DFT results

aqueous-phase [Sb(OH)4(H2O)2]+, distorted octahedral, singlet / ωB97M-V/SMD//B3LYP-D4 with no outer waters / smallest WBI between Sb and coordinated OH⁻ 0.67 / maximum antimony–hydroxide bond order (Wiberg) 0.68 / smallest WBI between Sb and a coordinated water molecule 0.30 / maximum Sb–OH₂ Wiberg bond index 0.32